[r²SCAN with HSE06 band edges] BaGe2P2 (space group P42mc), interstitial H: trap level E_t − E_v (+1/−1) = 0.94 eV, trap depth E_c − E_t (+1/−1) = 0.32 eV
[r²SCAN+rVV10] graphite (C) (space group P63/mmc), dilute Al solute (remark: it replaces C): solution energy relative to the elemental solute = 5.96 eV, heat of solution ΔH_sol at the solubility limit = 6.35 eV, relaxation volume ΔV_rel = 7.8 Å³ per solute atom, E_bind of the solute with its most strongly bound neighboring vacancy = 7.97 eV
[r²SCAN] LaCu0.625Al0.375O3 (space group No. 167), random alloy (remark: The cell didn't keep the structure that is given, since the atoms of one kind of site moved 0.09 Å together, so its values are those of a distorted form): atomic volume = 11.3 A^3/atom
[r²SCAN with HSE06 band edges] chalcopyrite CdGeP2, lithium on the cadmium site, in the growth regime where the defect forms most readily: energy of formation for net charge 0 with the electron chemical potential at the VBM = 1.05 eV, energy of formation for net charge -1 with the electron chemical potential at the VBM = 1.08 eV
[r²SCAN+rVV10 with HSE06 band edges] orthorhombic Cs5Nb2S4Cl9 (space group No. 71), niobium vacancy, in the growth regime where the defect forms most readily (remark: further charges may be stable): formation energy for E_F in the middle of the band gap = 1.75 eV
[r²SCAN with HSE06 band edges] kesterite-type Cu2ZnGeS4, nitrogen on the sulfur site: number of unpaired spins in charge state 0 = 1, number of unpaired spins in charge state -1 = 0.00
[r²SCAN+rVV10 with HSE06 band edges] tetragonal BaS3 (barium sulfide) (space group No. 113), selenium on the sulfur site, 2c site (0, 0.5, 0.21) (remark: further charges may be stable): trap level E_t − E_v (+1/0) = 0.10 eV, trap depth E_c − E_t (+1/0) = 2.37 eV
[r²SCAN+U] cubic Sr2NiTeO6 (110) (space group No. 225), outermost layer 2 O, subsurface Sr2NiTeO2: offset of occupied surface levels above the VB edge = 0.44 eV, isotropic surface stress f (tensile positive) = -0.3 N/m
[r²SCAN] tetragonal SrMnRuAs2 (strontium manganese ruthenium arsenide) (space group No. 119), (001)-oriented surface, outermost layer half a plane of Sr, subsurface As: isotropic surface stress f (tensile positive) = 0.9 N/m
[r²SCAN+rVV10 with HSE06 band edges] trigonal MgZnSe2 (magnesium zinc selenide) (space group No. 156), zinc vacancy: trap level E_t − E_v (−1/−2) = 1.52 eV, trap depth E_c − E_t (−1/−2) = 1.25 eV
[r²SCAN] vysotskite (PdS), neutral palladium vacancy, Pd-rich chemical potential, lattice site 2c, frac. coords. [0, 0.5, 0]: formation energy E_f = 2.65 eV
[HSE06] c-BN, antisite nitrogen on the boron sublattice: zero-phonon energy for electron capture at a centre of charge +1 = 2.96 eV, relaxation energy for electron capture in charge state +1 = 0.98 eV, average phonon energy for electron capture in charge state +1 = 120 meV, HR factor S, lower limit (e⁻ capture, charge state +1) = 8.2, classical barrier for electron capture by multiphonon emission at a center of charge +1 = 1.00 eV, E_em (radiative e⁻ capture, initial charge +1) = 1.98 eV
[HSE06] orthorhombic BiCrO3 (bismuth chromium oxide) (space group No. 62), (010)-oriented surface, outermost layer half a plane of BiO, subsurface O, from the bulk band edges: conduction band minimum below the vacuum level = 1.68 eV
[r²SCAN] Zr2TiZn3 (space group P4/mmm), (101) surface, ending in Zn over Zr: work function Φ = 3.89 eV
[r²SCAN+rVV10] tetragonal Hg2Cd2ZnTe5 (mercury cadmium zinc telluride) (space group No. 119), (100)-oriented surface, outermost layer Hg2Cd2ZnTe5, subsurface Hg2Cd2ZnTe5: isotropic surface stress f (tensile positive) = 0.4 N/m
[r²SCAN with HSE06 band edges] GaO (space group P41212), interstitial H: trap level E_t − E_v (+1/−1) = 2.75 eV, trap depth E_c − E_t (+1/−1) = 2.11 eV
[r²SCAN] tetragonal BaNbRhAs2 (barium niobium rhodium arsenide) (space group No. 119), (101)-oriented surface, outermost layer As, subsurface Rh: work function Φ = 4.24 eV
[r²SCAN with HSE06 band edges] brookite (TiO2), oxygen vacancy, 8c position, (x, y, z) = (0.18, 0.51, 0.35), growth chemical potentials minimizing the defect's E_form (remark: further charges may be stable): energy of formation for net charge +2 with the electron chemical potential at the VBM = -5.63 eV, energy of formation for net charge +1 with the electron chemical potential at the VBM = -1.79 eV, energy of formation for net charge 0 with the electron chemical potential at the VBM = 2.08 eV
[r²SCAN with HSE06 band edges] K2NiF4-type Ca2SiO4, lithium on the calcium site, in the growth regime where the defect forms most readily (remark: further charges may be stable): energy of formation for net charge +1 with the electron chemical potential at the VBM = 2.58 eV, energy of formation for net charge 0 with the electron chemical potential at the VBM = 2.06 eV, energy of formation for net charge -1 with the electron chemical potential at the VBM = 2.99 eV
[r²SCAN] tetragonal BaNb7O9 (barium niobium oxide) (space group No. 123), (100)-oriented surface, outermost layer BaNb2O5, subsurface Nb5O4: work function Φ = 2.41 eV
[HSE06] hexagonal Na3La9O3(BO3)8 (10-10) (space group No. 189), outermost layer half a plane of O, subsurface 2 La, from the bulk band edges: conduction band minimum below the vacuum level = 1.23 eV
[r²SCAN] triclinic Y3NbO7 (yttrium niobium oxide) (space group No. 2), (210)-oriented surface, outermost layer 2 O, subsurface O, O, 2 O and O: surface energy per unit area = 1.09 J/m2
[r²SCAN] ThCr2Si2-type SrCo2P2 (space group I4/mmm), (103) surface, ending in Co over P: work function Φ = 3.65 eV
[HSE06] cubic InP (space group No. 216), sulfur–oxygen complex (S_P–O_P): binding energy of the complex (O_P^{•} + S_P^{•} ⇌ (O_P–S_P)^{••}, positive means attraction) = -0.16 eV